Computed values

According to G0W0@r2SCAN + r2SCAN relaxation energies, platinum on the zirconium site (Pt_Zr) in HfZrO4 in Cmmm, orthorhombic (remark: spin-orbit coupling matters here, and is left out; less sure for a partly filled d or f shell; the host's gap may be too narrow; not converged with the cell's size; not checked against measurements) has a transition level above valence band (+1/0) of 0.92 eV and a transition level above valence band (-2/-4) of 4.00 eV.

According to r2SCAN on r2SCAN+rVV10 geometries, a surface Hf atom (bonded to 5 O, and to O of the adsorbate; 1.4 Å below the adsorbate-free surface's top heavy atom) beside reacted W(CO)6 (turned into C6H2NO6W (with NH2 from the slab, on Hf)) on aminated monoclinic HfO2(001) slab with 3.8 NH2 and 3.8 OH per nm², both in bridge sites (surface coverage 0.95 nm⁻²) (remark: the surface is metastable, as it has a lower form; other products may be lower) has a Bader charge of Hf (ground state) of 2.58 e and a Bader charge of Hf (with the core hole, counting its charge) of 2.72 e.

At the r²SCAN level, In on Hf's site near the interface of amorphous HfO2 on amorphous InGaZn4O7 (0.6 Å into the amorphous HfO2 from interface 2, at a site bonded to 7 O) (remark: one site in one model; a metastable level in HSE06; involves a charge at which the stack's own anions bond to each other; not converged with the cell's size; the same calculation in HSE06 missed its lab check) shows a transition level above valence band of amorphous InGaZn4O7 (+1/0) of 0.83 eV.

At the rev-vdW-DF2 level, cyclo[CCCHCHCH] adsorbed on Pt(111) shows a net Bader charge on the adsorbate of -0.13 e, a work function change on adsorption (one adsorbate per 1.29 nm²) of -0.73 eV and a highest harmonic wavenumber of the adsorbate of 3138 cm-1.

At the rev-vdW-DF2//r2SCAN+rVV10 level, the reaction In(CH3)3(g) + NH2* → NH(In(CH3)2)* + CH4(g) (exchange with a surface group; the two bonds swap partners) at a surface Al atom on (0001) surface of AlN, hydrogen-terminated away from the reaction site (three out of four top-layer atoms carry H, as does an Al next to the site, 1.00 nm² simulation cell) (remark: not checked against measurements; a lower path may exist; other bonds change too; the surface rearranged as it relaxed) shows an activation barrier (from the start of the path) of 2.08 eV, a transition-state energy (relative to the separated reactants) of 0.28 eV and a reverse barrier (from the adsorbed products) of 2.43 eV.

At the HISS level, P on Si's site near the interface of SiO2 on Si(001) (model 3) (distance from interface 1 into the Si: 0.3 Å) (remark: one site in one model; the same calculation in HSE06 missed its lab check) shows a transition level above valence band of Si (+1/0) of 1.36 eV.

At the TASK on r2SCAN geometries level, α-Ga2O3 (R-3c) containing 2.6×10²¹ cm⁻³ substitutional Cl on O sites (4.17% site fraction) (regularly spaced neutral dopants, constrained to the pristine r2SCAN cell, no SO coupling) (remark: not checked against measurements) shows a number of free electrons per dopant of 1.

At the r2SCAN+rVV10 level, polar orthorhombic (Pca21) ZrO2 with Lu on 6.25% of the cation sites and compensating vacancies on 1.56% of the O sites ((001) film at 0% biaxial strain, one quasi-random Zr30Lu2O63 cell, lowest unconstrained path found for polarization reversal in 32 formula units) shows a volume per cation site (at the transition state) of 34.15 Å³ and a theoretical band gap (at the transition state) of 4.21 eV.

At the ωB97M-V//ωB97X-D3(BJ) level, the gas-phase abstraction Ta(N(CH3)2)5 + H → Ta(CH3NCH2)(N(CH3)2)4 + H2 (remark: this method missed its lab check on activation energies) shows an activation enthalpy at 298 K (from separated reactants, doublet path) of 9.8 kJ/mol.

At the r²SCAN level, As segregant at the N-terminated Cu(111)/TiN(111) coincidence interface (one solute atom per 0.66 nm², with TiN strained -2.4% and -2.4% to fit a 4:3 surface-cell match at 30° rotation) (remark: this method missed its lab check; an idealized interface, with no sites tried inside the TiN) shows a Rice-Wang change in the work of separation per solute atom (negative if embrittling) (solute on the Cu fracture surface) of -1.42 eV and a change in the work of separation per area (solute on the Cu fracture surface) of -0.34 J/m².

At the transition-state theory on rev-vdW-DF2//r2SCAN+rVV10 level, the etch step *AsH2 + *AsH → *As + AsH3(g) (AsH3 forming from AsH2 and a neighbouring AsH; once the site has reacted with 3 HBr) on GaAs(110) (clean surface) (in-plane cell area of 1.35 nm²) (remark: not checked against measurements; the initial surface may have a lower form; the products lie above the transition state) shows a log10 of the rate constant of crossing the barrier in s⁻¹ (25 °C) of 4.7, a log10 of the rate constant of crossing the barrier in s⁻¹ (250 °C) of 8.0 and a log10 of the rate constant of crossing the barrier in s⁻¹ (600 °C) of 9.8.

At the r²SCAN level, cadmium diffusing by the vacancy mechanism in NbN in P-6m2, hexagonal (replacing niobium, with a niobium-site vacancy as its partner) shows a Bader charge of Cd (at the transition state) of 0.89 e, a magnetic moment of Cd (at the transition state) of 0.06 μB, a relaxation volume (at the transition state) of 1.3 Å³, a shortest Cd-N distance (at the transition state) of 2.30 Å and a shortest Cd-Nb distance (at the transition state) of 2.85 Å.

At the r²SCAN level, F-43m AlP with [Se_P] = 1.5×10²¹ cm⁻³ (6.25% of P sites) (regularly spaced neutral dopants, constrained to the pristine r2SCAN cell, no SO coupling) (remark: not checked against measurements) shows a shift of the valence band edge on doping (aligned at the host's cores) of -0.112 eV, a spectral weight kept by the valence band edge of 98 %, a share of the valence band edge on Se of 2.8 %, a shift of the conduction band edge on doping (aligned at the host's cores) of -0.069 eV, a spectral weight kept by the conduction band edge of 99 % and a share of the conduction band edge on Se of 3.2 %.

According to r²SCAN, a Zn atom (bonded to 4 O; 3.62 Å from the defect) at an O vacancy (charge 0; the missing O was bonded to 2 Ga and 2 Zn; nearest metals Ga at 1.2 Å, Ga at 1.6 Å, Zn at 2.4 Å, Zn at 2.4 Å and Zn at 3.4 Å) in amorphous Ga-Zn oxide (Ga:Zn = 1:1) (remark: such values missed their lab check; a learned potential made the glass; the sign means little, as η is near 1) has a quadrupole coupling C_Q of ⁶⁷Zn of 12.3 MHz and a field-gradient asymmetry η of 0.95.

At the binary-encounter-Bethe (BEB) theory on G0W0 levels//ωB97X-D3(BJ) level, gaseous TeMe(NHMe) (name: methyl(methylamido)tellurium) (remark: not checked against measurements) shows a total electron-impact ionization cross section at 50 eV of 14.4 Å², a total electron-impact ionization cross section at 70 eV of 14.7 Å², a total electron-impact ionization cross section at 100 eV of 13.8 Å², a total electron-impact ionization cross section at 200 eV of 10.5 Å², a total electron-impact ionization cross section at 500 eV of 5.98 Å² and a total electron-impact ionization cross section at 1000 eV of 3.58 Å².

According to ωB97M-V//ωB97X-D3(BJ), gaseous La(iPr-fmd)3 (name: tris(N,N'-diisopropylformamidinato)lanthanum) has a N 2p share of the orbital emptied by vertical ionization of 85 %, a C 2p share of the orbital emptied by vertical ionization of 8 % and a root-mean-square radius of the orbital emptied by vertical ionization of 1.9 Å.

According to RPBE//r2SCAN+rVV10, the reaction O-H* + BCl3 + NH3 → O-BCl2* + NH3·HCl (first ligand exchange) on (101) face of α-cristobalite (SiO2) bearing 4.9 single silanols (≡Si–OH) per square nanometre (simulation cell of area 1.63 nm²) (remark: r2SCAN+rVV10 missed its lab check on barriers; a higher saddle may lie on the way; the saddle covers only a later part of the step; the saddle covers only part of the step) has a reverse barrier (from the adsorbed products) of -0.01 eV.

At the GGA-PBEsol level, Cl migration along the Σ9 (114)[1-10] symmetrical tilt grain boundary in fcc Rh (remark: the same calculation in r2SCAN missed its lab check; may depend on the cell's width) shows a migration barrier of the Cl interstitial or interstitialcy (along [22-1]) of 2.55 eV.

At the ωB97X-D3(BJ) level, the gas-phase formation of Ta(SiCl3)I4 and SiCl3I from TaI5 and Si2Cl6 by silylation shows an activation entropy at 298 K and 1 bar (from separated reactants, singlet path) of -203.0 J/(mol K) and a zero-point contribution to the activation enthalpy (from separated reactants, singlet path) of 0.5 kJ/mol.

According to DD-RSH-CAM, interstitial Cu in h-BN in P63/mmc (remark: a lower state may be missing; less sure for a partly filled d or f shell; this method missed its lab check) has a transition level above valence band (+2/+1) of 0.56 eV and a transition level below conduction band (+2/+1) of 6.17 eV.

At the r²SCAN level, the hydrogen–fluorine complex (H_i–F_i) in hexagonal GaN (spin state with total moment 1 μB for defect charge +1 and 0 μB for defect charge 0, metastable form of the defect at charge 0) (remark: the same atoms are lower as another defect; one charge would lose its carrier to a band; from an extrapolated curve; such values missed their lab check) shows a relaxation energy (charge +1, from the geometry of charge 0) of 1.30 eV and a Huang Rhys factor (charge +1, from the geometry of charge 0) of 34.

At the PBEsol ΔSCF on r2SCAN+rVV10 geometries level, a C atom (bonded to 2 H, O and C) of intact adsorbed EtOH on chlorinated rutile TiO2(110), with 2.6 terminal Cl and 2.6 bridging Cl per nm² (surface coverage 0.87 nm⁻²) (remark: not checked against measurements) shows a core-level C 1s binding-energy shift (relative to C bonded to 2 H, O and C in gaseous EtOH) of 0.06 eV.

At the r2SCAN+rVV10//rev-vdW-DF2 level, N2O* → NO* + N* on EtCp-precovered Mo(110) (2.3 EtCp/nm²) (A = 1.75 nm²) (remark: not checked against measurements; an adsorbed state may be short-lived; it may split as it lands) shows a reaction energy (each species adsorbed separately) of -1.82 eV.

According to PW6B95-D3(BJ)//ωB97X-D3(BJ), gas-phase protolytic ligand exchange between RhCl3 and (CH3)3CNH2 forming Rh((CH3)3CNH)Cl2 and HCl (remark: the same calculation in ωB97M-V missed its lab check on transition metals' reaction enthalpies; a ground state's spin is unsure) has a reaction enthalpy at 298 K of -24.9 kJ/mol.

According to GGA-PBEsol, AlN in the flat-layer P6_3/mmc-type hexagonal structure (planarity imposed), with Sr on 8.33% and Hf on 8.33% of cation sites (no applied stress, one SQS realization with cell contents Al40Sr4Hf4N48) (remark: not checked against measurements) has an energy relative to the wurtzite phase of 216.8 meV per formula unit.

At the r2SCAN on r2SCAN+rVV10 geometries level, a Cl atom (in Cl4W; bonded to W, and to 2 Cu of the surface) of the adsorbed product of the step WCl5 → WCl4* + Cl* on bare Cu(111) (coverage 1.14 per nm²) (remark: may be in another magnetic state; the product may have lower forms) shows a Bader charge of Cl (ground state) of -0.56 e, a Bader charge of Cl (with the core hole, counting its charge) of -0.04 e and an adsorbate's gain of Bader electrons with the core hole (which overstates the charge transfer) of 0.75.

According to transition-state theory on PBEsol with r2SCAN+rVV10's prefactor, a single magnesium adatom at an A-type step, with its square microfacet, on Zn(0001) (remark: the same calculation in r2SCAN+rVV10 missed its lab check on barriers) has a rate per path of hopping along the step's foot (25 °C) of 1.1e+11 s⁻¹.

At the collision-limit rate theory on ωB97M-V//ωB97X-D3(BJ) level, the gas-phase conversion of AlF3 to Al(CH3CH2O)F2 via protonolysis by CH3CH2OH with release of HF (remark: this method missed its lab check on rates; no saddle was found, and the real rate may be far lower; the pair may be trapped as a complex) shows a log10 of an upper bound on the reaction probability per collision (100 °C, high-pressure limit) of -5.7, a log10 of an upper bound on the reaction probability per collision (200 °C, high-pressure limit) of -4.6, a log10 of an upper bound on the reaction probability per collision (300 °C, high-pressure limit) of -3.8 and a log10 of an upper bound on the reaction probability per collision (400 °C, high-pressure limit) of -3.3.

According to r²SCAN, a Zn atom (bonded to 5 O; 3.69 Å from the defect) at an O vacancy (charge 0; the missing O was bonded to 1 In and 3 Zn; nearest metals In at 1.7 Å, Zn at 1.8 Å, Zn at 2.1 Å, Zn at 2.5 Å and In at 3.3 Å) in amorphous InZnO_x (In/Zn = 1/3) (remark: not checked against measurements; a learned potential made the glass; it may ionize in a larger cell; with the core hole its sign may differ) has an initial-state Zn 1s binding-energy shift (relative to its element's mean in the defect-free film) of -0.23 eV and an initial-state Zn 1s binding-energy shift (relative to the same atom without the defect) of -0.08 eV.

According to PBE0-D3(BJ)//ωB97X-D3(BJ), the reactant complex of the gas-phase ligand exchange PtCl2(CO)2 + Al(C2H5)3 → Pt(C2H5)Cl(CO)2 + Al(C2H5)2Cl (singlet) (remark: not checked against measurements) has an enthalpy at 298 K relative to the separated reactants of -53.2 kJ/mol.

At the rev-vdW-DF2 level, solid Gd(C5H4SiMe3)3 (C5H4SiMe3 has SMILES C[Si](C)(C)c1cc[cH-]c1) (molecular crystal, orthorhombic, Pbca, Z = 8) shows a mean Gd-C bond length of 2.711 Å, a shortest intermolecular C-H contact of 2.69 Å, a shortest intermolecular H-H contact of 2.18 Å and a shortest intermolecular C-C contact of 3.46 Å.

According to TASK on r2SCAN geometries, Sn-doped AlN (P63mc, 1.39% of Al sites substituted, 6.7×10²⁰ cm⁻³) (regularly spaced neutral dopants, constrained to the pristine r2SCAN cell, no SO coupling) (remark: not checked against measurements) has a magnetic moment per dopant of 1 μB, a magnetic moment on Sn of 0.21 μB and a magnetic moment on Sn's neighbors of 0.48 μB.